First-principles data

formula  case  method  remark  NQCC C_Q for ¹⁷O [MHz]
amorphous InGaZnO4 (cooled at 3 K/ps)  O atom (bonded to 3 In and 1 Zn at 1.99 to 2.36 Å), defect-free, quenched sample 3  HSE06 on r2SCAN geometries  such values missed their lab check; a learned potential made the glass  3.35